First-principles data

amorphous MgSiO3, reaction Mg-O + HF → Mg-F + H-O of one molecule with one Mg-O bond, at one 2.35 Å bond picked as typical, with the attacked Mg bonded to 6 O, and the leaving O to 1 Si and 3 Mg at angles of 79°, 113° and 126° to the bond by PBE0-D3(BJ) on r2SCAN+rVV10 geometries (remark: a learned potential made the glass; the molecule falls apart with no barrier) → calculated band gap Eg of the simulation cell (Γ point, product) 6.35 eV
hydrogenated amorphous silicon carbonitride (a-SiCN:H, 21 at.% H, Si46N32C26H28 cell), reaction Si-N + NH3 → Si-NH2 + H-N of one molecule with one Si-N bond, one site selected as typical, initial bond length 1.86 Å, attacked Si linked to 2 N and 2 C, leaving-group N to 3 Si at 117° and 128° to the bond being broken by PBE0-D3(BJ) on r2SCAN+rVV10 geometries (remark: the glass is a bond-switching model; this glass's gap and easiest reactions may be those of defects; a higher saddle may lie on the way) → calculated Γ-point band gap of the cell at the transition state 3.32 eV
hydrogenated amorphous silicon carbonitride (a-SiCN:H, 39 at.% H, Si36N22C28H54 cell), reaction Si-C + HCl → Si-Cl + H-C of one molecule with one Si-C bond, scission of one typical 1.91 Å bond, first shell of attacked Si: 1 N + 3 C, of departing C: 4 Si, Si–C–Si angles involving this bond 99°, 102° and 108° by PBE0-D3(BJ) on r2SCAN+rVV10 geometries (remark: the glass is a bond-switching model; the molecule splits at another bond first) → calculated band gap Eg of the simulation cell (Γ point, product) 5.47 eV
amorphous Si30B8O72 (borosilicate glass, 4 B : 15 Si), reaction B-O + H2O → B-OH + H-O of one molecule with one B-O bond, one scissile bond (1.36 Å, chosen for a low TS), attacked B center bound to 3 O, leaving-group O to 1 B and 1 Si at 141° to the scissile bond by PBE0-D3(BJ) on r2SCAN+rVV10 geometries (remark: the glass is a bond-switching model) → calculated HOMO–LUMO gap at Γ of the initial molecule-free cell 8.24 eV, calculated reactant-state energy gap of the cell at the Gamma point (molecule alongside) 7.83 eV, calculated Γ-point band gap of the cell at the transition state 8.18 eV, calculated band gap Eg of the simulation cell (Γ point, product) 8.34 eV
a-As2Se3, reaction As-As + H2O → As-OH + H-As of one molecule with one As-As bond, at one 2.57 Å bond picked as typical, with the attacked As bonded to 2 Se and 1 As, and the leaving As to 2 Se and 1 As at angles of 96° and 97° to the bond by PBE0-D3(BJ) on r2SCAN+rVV10 geometries (remark: a learned potential made the glass) → calculated HOMO–LUMO gap at Γ of the initial molecule-free cell 2.62 eV, calculated reactant-state energy gap of the cell at the Gamma point (molecule alongside) 2.59 eV, calculated band gap Eg of the simulation cell (Γ point, product) 2.59 eV
reduced-density amorphous SiO2, reaction Si-O + H2O → Si-OH + H-O of one molecule with one Si-O bond, single reaction site picked for a low TS: breaking bond 1.63 Å, first shell of attacked Si 4 O, first shell of leaving O 2 Si, angle at leaving atom 125° by r2SCAN+rVV10 (remark: the glass is a bond-switching model) → calculated HOMO–LUMO gap at Γ of the initial molecule-free cell 6.31 eV, calculated reactant-state energy gap of the cell at the Gamma point (molecule alongside) 5.86 eV, calculated Γ-point band gap of the cell at the transition state 5.93 eV, calculated band gap Eg of the simulation cell (Γ point, product) 6.33 eV
borophosphosilicate glass with a 3:2:14 molar ratio of boron to phosphorus to silicon (model composition Si28B6P4O75), reaction P-O + NH3 → P-NH2 + H-O of one molecule with one P-O bond, at a 1.58 Å scissile bond chosen as representative, where the attacked phosphorus has 4 O ligands and the leaving oxygen binds 1 B and 1 P at 140° to the bond by PBE0-D3(BJ) on r2SCAN+rVV10 geometries (remark: the glass is a bond-switching model) → calculated HOMO–LUMO gap at Γ of the initial molecule-free cell 7.81 eV, calculated reactant-state energy gap of the cell at the Gamma point (molecule alongside) 7.69 eV, calculated Γ-point band gap of the cell at the transition state 6.74 eV, calculated band gap Eg of the simulation cell (Γ point, product) 7.67 eV
a-SiO2 with OH:Si = 1:6 (Si36O75H6 cell), reaction Si-OH + HCl → Si-Cl + H2O of one molecule with one Si-OH bond, at a 1.62 Å scissile bond chosen as representative, where the attacked silicon has 4 O ligands and the leaving oxygen binds 1 H and 1 Si at 114° to the bond by PBE0-D3(BJ) on r2SCAN+rVV10 geometries (remark: the glass is a bond-switching model) → calculated HOMO–LUMO gap at Γ of the initial molecule-free cell 8.18 eV, calculated reactant-state energy gap of the cell at the Gamma point (molecule alongside) 7.85 eV, calculated band gap Eg of the simulation cell (Γ point, product) 8.30 eV